{"compound": "CsSnBr3", "space_group": "I4/mcm", "method": "r2SCAN+rVV10", "ΔHf [eV/atom]": -1.35}
{"compound": "TiFe5Si4", "space_group": "I4/mmm", "method": "r²SCAN", "ΔHf [eV/atom]": -0.38}
{"compound": "CaPoF6", "space_group": "Fm-3m", "method": "HSE", "ΔHf [eV/atom]": -2.92}
{"compound": "WMo3Se4I4", "space_group": "R3m", "method": "optB86b-vdW", "ΔHf [eV/atom]": -0.46}
{"compound": "Rb2LiIrBr6", "space_group": "Fm-3m", "method": "r2SCAN+rVV10", "ΔHf [eV/atom]": -1.27}
{"compound": "LiLaAl3", "space_group": "I4mm", "method": "r²SCAN", "ΔHf [eV/atom]": -0.35}
{"compound": "ScHfB4", "space_group": "P6/mmm", "method": "r²SCAN", "ΔHf [eV/atom]": -1.00}
{"compound": "Fe5GeTe2", "space_group": "Cm", "method": "r2SCAN+rVV10", "ΔHf [eV/atom]": -0.02}
{"compound": "GeAsTe", "space_group": "P-3m1", "method": "r2SCAN+rVV10", "ΔHf [eV/atom]": -0.03}
{"compound": "NiCoTi2O6", "space_group": "R3", "method": "r2SCAN+U", "ΔHf [eV/atom]": -2.48}
{"compound": "LiMnAs", "space_group": "P4/nmm", "method": "r2SCAN+rVV10", "ΔHf [eV/atom]": -0.70}
{"compound": "Co2TaSn", "space_group": "Fm-3m", "method": "r²SCAN", "ΔHf [eV/atom]": -0.10}
{"compound": "YBiMn2O6", "space_group": "Pmc21", "method": "r²SCAN", "ΔHf [eV/atom]": -2.35}
{"compound": "BiRhSe2S", "space_group": "Pnma", "method": "r2SCAN+rVV10", "ΔHf [eV/atom]": -0.50}
{"compound": "Fe3GeO6", "space_group": "C2", "method": "r2SCAN+U", "ΔHf [eV/atom]": -1.69}
{"compound": "CoMnSe2", "space_group": "R3m", "method": "HSE06+D3", "ΔHf [eV/atom]": -0.88}
{"compound": "AcICl3", "space_group": "P2_1", "method": "r2SCAN+rVV10", "ΔHf [eV/atom]": -2.32}
{"compound": "IrAgIn4", "space_group": "I4/mcm", "method": "r²SCAN", "ΔHf [eV/atom]": -0.15}
{"compound": "ScAg2Al", "space_group": "Fm-3m", "method": "GGA-PBE", "ΔHf [eV/atom]": -0.34}
{"compound": "LaTiTaO6", "space_group": "C2", "method": "r²SCAN", "ΔHf [eV/atom]": -3.46}
{"compound": "CoCl2", "space_group": "R-3m", "experimental value": "formation enthalpy = -312.5 kJ/mol, or -1.08 eV/atom (hexagonal, 298 K)", "method": "GGA-PBE", "ΔHf [eV/atom]": -0.61}
{"compound": "β-V2O5", "experimental value": "V2O5 (Pmmn): formation enthalpy = -373 kcal/mol (298 K)", "method": "r2SCAN+U", "ΔHf [eV/atom]": -2.27}
{"compound": "cubic perovskite CsCdF3", "method": "PBE0", "ΔHf [eV/atom]": -2.58}
{"compound": "LaRh2Cu2B", "space_group": "Cmm2", "method": "r²SCAN", "ΔHf [eV/atom]": -0.50}